{"compound": "CrAsPO₇", "space_group": "P2₁", "method": "DFT-r2SCAN", "magnetization M [Bohr magnetons per atom]": 0.20}
{"compound": "CoRh", "space_group": "P2₁/m", "system": "using the CoFe cell parameters", "method": "DFT-PBEsol", "magnetization M [Bohr magnetons per atom]": 0.81}